{"formula": "triclinic AlGaMgSeS₂Te", "sg": "P1, triclinic", "case": "-1.6% biaxial strain in the (001) plane", "xc": "DFT-LDA", "energy relative to the unstrained cell [meV/atom]": 1.897, "mean in-plane stress, positive in tension [GPa]": -0.804}
{"formula": "tetragonal CdIn₂F₄", "sg": "I4/mmm, tetragonal", "case": "+1.2% biaxial strain in the (001) plane", "xc": "DFT-LDA", "energy relative to the unstrained cell [meV/atom]": 1.677, "mean in-plane stress, positive in tension [GPa]": 1.426}
{"formula": "triclinic Ga₃AlCaO₇", "sg": "P1, triclinic", "case": "-1% uniaxial strain along [010]", "xc": "r2SCAN meta-GGA", "energy relative to the unstrained cell [meV/atom]": 0.261, "uniaxial stress, positive in tension [GPa]": -0.673}
{"formula": "Cu3VS3Se", "sg": "R3m", "case": "-0.75% uniaxial strain along [11-20]", "xc": "r²SCAN+SOC", "energy relative to the unstrained cell [meV/atom]": 0.213, "uniaxial stress, positive in tension [GPa]": -0.454}
{"formula": "Ba2ZrTiN4", "sg": "P4mm", "case": "+1.2% biaxial strain in the (001) plane", "xc": "r2SCAN meta-GGA", "energy relative to the unstrained cell [meV/atom]": 3.285, "mean in-plane stress, positive in tension [GPa]": 2.558}
{"formula": "cubic Ru₂ZrSi", "sg": "Fm3̄m, cubic", "case": "-1% uniaxial strain along [001]", "xc": "vdW-DF-cx", "energy relative to the unstrained cell [meV/atom]": 1.628, "uniaxial stress, positive in tension [GPa]": -3.542}
{"formula": "cristobalite-type aluminum orthophosphate", "sg": "I4̄, tetragonal", "case": "+1.5% uniaxial strain along [100]", "xc": "DFT-LDA", "energy relative to the unstrained cell [meV/atom]": 0.388, "uniaxial stress, positive in tension [GPa]": 0.595}
{"formula": "CaO2", "sg": "Cmcm", "case": "+3% biaxial strain in the (001) plane, other dimensions held", "xc": "r2SCAN meta-GGA", "energy relative to the unstrained cell [meV/atom]": 11.55, "mean in-plane stress, positive in tension [GPa]": 4.465}
{"formula": "rhombohedral ordered In₀.₂₅Al₀.₇₅P₀.₅Sb₀.₅", "sg": "R3m, rhombohedral", "case": "+1% biaxial strain in the (0001) plane", "xc": "r²SCAN+D4+SOC", "energy relative to the unstrained cell [meV/atom]": 2.257, "mean in-plane stress, positive in tension [GPa]": 1.379}
{"formula": "tetragonal Al₂AgNaS₄", "sg": "I4̄, tetragonal", "case": "-1% biaxial strain in the (001) plane", "xc": "r2SCAN meta-GGA", "energy relative to the unstrained cell [meV/atom]": 0.614, "mean in-plane stress, positive in tension [GPa]": -0.452}
{"formula": "tetragonal GaZn₂AgSe₄", "sg": "I4̄2m, tetragonal", "case": "-2.4% uniaxial strain along [110]", "xc": "GGA-PBEsol", "energy relative to the unstrained cell [meV/atom]": 2.901, "uniaxial stress, positive in tension [GPa]": -1.657}
{"formula": "AlN", "sg": "F-43m", "case": "+1.12% shear strain between [110] and [001]", "xc": "MEAM (force field)", "energy relative to the unstrained cell [meV/atom]": 0.400, "shear stress [GPa]": 1.100}